r2SCAN meta-GGA gives the (001) surface plane of Co$_4$Ni (space group No. 71) (18.3 Å thick layer) an electronic DOS in a window of about ±0.2 eV centered on the Fermi energy of 0.906 states/eV per atom, an electron spin polarization in an energy window around E$_F$ of -69.64 % and a maximum spin magnetic moment on a single atom of 1.964 μB.

r2SCAN meta-GGA gives the (100) surface plane of HfSi$_2$Ta$_2$Zr (space group No. 107) (9.5 Å thick layer) an electronic DOS in a window of about ±0.2 eV centered on the Fermi energy of 0.787 states/eV per atom.

r2SCAN meta-GGA predicts that InZr$_2$ (space group No. 12) has an electronic DOS in a window of about ±0.2 eV centered on the Fermi energy of 0.576 states/eV per atom.

DFT-LDA gives the (110) surface plane of Al$_2$RhRu (space group No. 225) (6.3 Å thick layer) (remark: doubtful) an electronic DOS in a window of about ±0.2 eV centered on the Fermi energy of 0.710 states/eV per atom.

r²SCAN+D3(BJ)-ATM gives the (010) surface plane of Ir$_5$Mo (space group No. 12) (7.7 Å thick layer) an electronic DOS in a window of about ±0.2 eV centered on the Fermi energy of 1.029 states/eV per atom.

DFT (PBEsol) gives RhS$_4$Ti$_2$ (space group No. 12) an electronic DOS in a window of about ±0.2 eV centered on the Fermi energy of 0.512 states/eV per atom, a shear modulus (VRH average) of 65.71 GPa, a VRH Young's modulus of 165.7 GPa, a Hill-averaged Poisson ratio of 0.261, a longitudinal wave velocity of the polycrystalline aggregate of 6.436 km s⁻¹ and a v$_t$ (polycrystal) of 3.662 km s⁻¹.

rVV10 gives Se$_6$VZr$_2$ (space group No. 148) an electronic DOS in a window of about ±0.2 eV centered on the Fermi energy of 0.568 states/eV per atom, an electron spin polarization in an energy window around E$_F$ of 80.16 %, a shear modulus (VRH average) of 20.38 GPa, a VRH Young's modulus of 51.76 GPa, an elastic tensor component C$_{11}$ of 96.67 GPa and an elastic tensor component C$_{12}$ of 24.98 GPa.

r2SCAN meta-GGA gives the (100) surface plane of Ga$_2$LaPdSi (space group No. 44) (12.5 Å thick layer) an electronic DOS in a window of about ±0.2 eV centered on the Fermi energy of 0.366 states/eV per atom.